Computed values

Formula & Symmetry & System & Functional & Defect formation energy [eV] \\
\hline
ordered CdS$_{0.5}$Se$_{0.5}$ & I4$_{1}$/amd & $\mathrm{Cd_{i}}$ (q = 0) defect, 32-atom supercell, referenced to the pure elements & r2SCAN & 2.04 \\